Calculated properties

The neutral point defect V_N in Mg3Al2N4 (C2/c) (N-rich) was studied in r2SCAN, where its formation energy equals 5.4 eV.